[r2SCAN with HSE06 band edges] spinel ZnGa2O4 (Fd-3m), Mg on Ga's site (remark: further charges may be stable): luminescence band width at 300 K for capture of an electron by the defect with charge 0 = 0.63 eV
[hybrid DFT (HSE06)] B1 Ba1 Bi1 S4 (C2/m), N-for-S substitution, site 8j at 0.14 0.25 0.57: ε(-/+) − Ev = 0.91 eV, Ec − ε(-/+) = 1.87 eV
[hybrid DFT (HSE06)] (110)-oriented Ga2 Ge1 N4 Zn1 surface (I-42m), ZnGeN2-terminated, with N beneath, from the bulk band edges: ionization potential (IP) = 6.60 eV
[r2SCAN with HSE06 band edges] thortveitite-type magnesium diphosphate, Mg interstitial, in the growth that favours it most (remark: further charges may be stable): midgap formation energy = 2.80 eV
[DFT (r2SCAN)] (100)-oriented Heusler Fe2VGa surface, terminated by a half-occupied layer of Fe, with VGa beneath: local moment on the iron atoms nearest the surface = 2.92 Bohr magnetons
[hybrid DFT (HSE06)] wurtzite ZnO (P63mc), Cu on Zn's site next to interstitial Zn (remark: Cu_Zn–Zn_i(+2) has rearranged away from the named sites): pair binding energy (energy cost of separating the pair) for (Cu_Zn-Zn_i)²⁺ formed from Cu_Zn⁰ + Zn_i²⁺ = 0.59 eV
[hybrid DFT (HSE06)] BaZrO3 (BZO) (R-3c), F-for-O substitution (remark: further charges may be stable): ε(0/+) − Ev = 4.70 eV, Ec − ε(0/+) = 0.00 eV
[HSE06 on a learned potential's paths] ZnMoO4 (P2/c), Zn migration by the vacancy mechanism, charge: 2, path: the easiest: migration energy = 1.14 eV
[DFT (r2SCAN)] rutile stannic oxide (P4_2/mnm), complex formed by a Zn-for-Sn substitution and a N-for-O substitution (remark: N_O–Zn_Sn(+5) may not be converged; N_O(+4) may not be converged; the host may rearrange around N_O(+4)): pair binding energy (energy cost of separating the pair) for (N_O-Zn_Sn)⁵⁺ formed from N_O⁴⁺ + Zn_Sn⁺ = 4.06 eV
[DFT (r2SCAN)] CrB-type SrGe (Cmcm), (010) surface, ending in Sr over Ge: work function φ = 1.85 eV
[r2SCAN+rVV10] (100)-oriented C10H8CoN6O4S2 surface (P-1), H-terminated, with CO (out of CH2O) and H beneath, from the bulk band edges: ionization potential (IP) = 4.58 eV
[DFT (r2SCAN)] (01-12)-oriented K1 Na1 O4 S1 surface (P-3m1), terminated by 2 O, with O beneath: E_surf = 0.42 J/m2
[r2SCAN with HSE06 band edges] rhombohedral lanthanum gallium oxide (R-3c), antisite La on the Ga sublattice, in the growth that favours it most: defect formation energy ΔHD,q (q = +2, EF = EV) = 3.04 eV, defect formation energy ΔHD,q (q = +1, EF = EV) = 3.14 eV, defect formation energy ΔHD,q (q = 0, EF = EV) = 4.17 eV, defect formation energy ΔHD,q (q = -1, EF = EV) = 9.46 eV, defect formation energy ΔHD,q (q = -2, EF = EV) = 15.15 eV
[r2SCAN with HSE06 band edges] majindeite (Mg2Mo3O8), missing O atom, site 6c at 0.49 0.51 0.58, in the growth that favours it most: defect formation energy ΔHD,q (q = +2, EF = EV) = -0.30 eV, defect formation energy ΔHD,q (q = +1, EF = EV) = 1.09 eV, defect formation energy ΔHD,q (q = 0, EF = EV) = 2.76 eV, defect formation energy ΔHD,q (q = -1, EF = EV) = 5.37 eV, defect formation energy ΔHD,q (q = -2, EF = EV) = 9.12 eV
[r2SCAN with HSE06 band edges] Bi2 Br1 O4 Tb1 (P4/mmm), antisite Bi on the Tb sublattice, in the growth that favours it most (remark: further charges may be stable): midgap formation energy = -0.02 eV
[r2SCAN with HSE06 band edges] H1 In1 O4 Se1 (P-1), missing H atom, site 2i at 0.16 0.24 0.39: ZPL (e⁻ capture at q = 0) = 3.17 eV, relaxation energy E_rel (electron capture, initial charge 0) = 1.33 eV, mean phonon energy ħω for electron capture at q = 0 = 50 meV, lower bound on the HR factor for electron capture at charge 0 = 26.7, classical nonradiative multiphonon (NMP) barrier for electron capture in charge state 0 = 0.64 eV, emission maximum assuming radiative electron capture by a center of charge 0 = 1.84 eV